Computed values

| Formula | Symmetry | Method | Magnetic moment [μB per atom] |
|---|---|---|---|
| alpha-Si<sub>3</sub>N<sub>4</sub> | #159 | DFT (r2SCAN) | 0.00 |
| MnAuGa | P63/mmc | DFT (r2SCAN) | 0.00 |
| SrLa2ZnO5 | Pbcm | DFT (r2SCAN) | 0.00 |
| AgTiF<sub>6</sub> | #5 | r2SCAN+U | 0.00 |